Simulation summary

Within DFT-PBE, GaCsOSe [Pmm2] (1 GPa) is found to have an average DOS within approximately ±0.2 eV of the Fermi level of 0.191 states/eV per atom and a mean Fermi speed of 3.341 10⁵ m/s. Fe₅Pt [Cmmm] was studied in DFT-PBE, where its V/N equals 12.6 Å³ per atom. Within PBE+D3(BJ), PtCdH₆ [R3̄m] is found to have a V/N of 10.7 Å³ per atom. ZrTaNb2N4 [Pmm2] (+1.2% biaxial strain in the (001) plane) was studied in SevenNet-l3i5 (machine-learned potential), where its V/N equals 11.3 Å³ per atom. AlGa₂PAs₂ [I4̄m2] was studied in PET-OMAD-S (machine-learned potential), where its C44 equals 48.26 GPa, its Poisson's ratio (Hill) equals 0.272, its Vickers hardness HV from an empirical formula equals 5.619 GPa, its vL (polycrystal) equals 5.202 km s⁻¹, its polycrystalline shear wave velocity equals 2.911 km s⁻¹ and its θD from elastic constants equals 344.9 K. Nb₄TaP₅ [P6̄m2] was studied in PET-OMAD-S (machine-learned potential), where its C44 equals 173.7 GPa. Pd₃Co₂Si₁₀ [I4/mmm] ((001) biaxial strain, ε = -0.8%) was studied in vdW-DF, where its computed band gap equals 0.00 eV. RuAsI [P6̄m2] (in the unit cell of MoAsI) was studied in rev-vdW-DF2, where its average DOS within approximately ±0.2 eV of the Fermi level equals 0.987 states/eV per atom, its near-EF spin polarization equals -24.02 % and its highest spin magnetic moment among all atomic sites equals 0.869 μ_B. Within DFT-PBEsol, Sn₈AuPd [C222] ((001) biaxial strain, ε = -1.5%) is found to have a V/N of 23.8 Å³ per atom. Sn₂Zn₃Pt₃ [Pmm2] ((010) biaxial strain, ε = +1%) was studied in DFT-PBEsol, where its maximum first-shell bond length around tin equals 3.300 Å and its perpendicular strain ε⊥ along the (010) normal equals -1.118 %. Li5Ni9As7 [P-6] was studied in DFT-PBE, where its net magnetic moment μ equals 0.00 μ_B/atom. Within DFT-PBEsol, RbGaO2 [Fd-3m] (-2% biaxial strain in the (001) plane) is found to have an E_strain of 1.930 meV atom⁻¹. A freestanding sheet of tantalum(IV) sulfide (biaxially strained in plane by -1.5%) was studied in MS2, where its average DOS within approximately ±0.2 eV of the Fermi level equals 0.722 states/eV per atom, its E_strain equals 7.871 meV atom⁻¹ and its mean in-plane 2D stress (positive = tensile) equals -2.657 N/m. SnAu₂Ag [Pmm2] was studied in DFT (LDA), where its average DOS within approximately ±0.2 eV of the Fermi level equals 0.283 states/eV per atom. cesium lead trichloride [Pm3̄m] (in the unit cell of CsPbBr₃) was studied in PET-OMat-S (machine-learned potential) (remark: without LO-TO splitting), where its ω_max(Γ) equals 73 cm^-1. A freestanding sheet of MoWTe₄ was studied in PW91, where its E_vac − E_VBM equals 4.88 eV.